First-principles data

r2SCAN gives tetragonal Al2Mn (I4/mmm, No. 139) a crystallographic density Dx of 4.27 g/cm³ and a cohesive energy per atom of 3.69 eV atom⁻¹. r2SCAN predicts that B11 AuTi has a crystallographic density Dx of 12.08 g/cm³, a decomposition energy ΔEd (compound minus competing phases) of 6 meV per atom, a cohesive energy per atom of 4.52 eV atom⁻¹ and an electronic DOS g(EF) of 0.51 per eV per atom. r2SCAN gives Ca6Sn2NF (Fm-3m) a crystallographic density Dx of 3.63 g/cm³, a decomposition energy ΔEd (compound minus competing phases) of -46 meV per atom and a cohesive energy per atom of 3.91 eV atom⁻¹. r²SCAN+rVV10 gives 1T-PtS2 (P-3m1, No. 164) a crystallographic density Dx of 7.68 g/cm³, a decomposition energy ΔEd (compound minus competing phases) of -98 meV per atom and a cohesive energy per atom of 4.54 eV atom⁻¹. In the lab, it shows a density of 7.66 g/cm³ (hexagonal, powder) and a cohesive energy of 4.25 eV per atom (heats of formation).